Calculated properties

Crystal, Case, Functional, Result
AlN, "N antisite on the Al site, charge state -3, total spin 1/2, approximate point group C1", DD-PBE0 on HSE06 geometries, total aluminum spin population 0.07 electrons; total nitrogen spin population 0.93 electrons
corundum (Al2O3), "interstitial O paired with interstitial O, charge state +1, total spin 1/2, approximate point group C1", r2SCAN on HSE06 geometries, total aluminum spin population 0.00 electrons; total oxygen spin population 1.00 electrons